r²SCAN run on amorphous In-Ga-Zn-O (In:Ga:Zn = 3:1:1), 13 O atoms (those within 4 Å of the defect) at an O vacancy (charge 0; the missing O was bonded to 4 In; nearest metals In at 1.8 Å, In at 1.9 Å, In at 2.3 Å, In at 2.8 Å and Zn at 3.8 Å) (remark: not checked against measurements; a learned potential made the glass; the structure isn't a minimum in HSE06; includes a lasting rearrangement of the glass) finished: mean initial-state O 1s binding-energy shift (relative to the same atoms without the defect) = -0.04 eV
RPBE//r2SCAN+rVV10 run on fluorinated (10-10) facet of wurtzite-phase ZnO carrying 11.9 F per square nanometre, ligand transfer F* + TiBr4 → Br* + TiFBr3, which hands Br to a top Zn atom (originally bonded to 4 F and 1 O), lateral cell area of 1.34 nm² (remark: not checked against measurements; the surface is metastable, as it has a lower form) finished: reaction energy (from the separated reactants to the separated products) = -0.78 eV, reaction energy (from the separated reactants to the adsorbed products, before desorption) = 0.00 eV, desorption energy of the gaseous product = -0.77 eV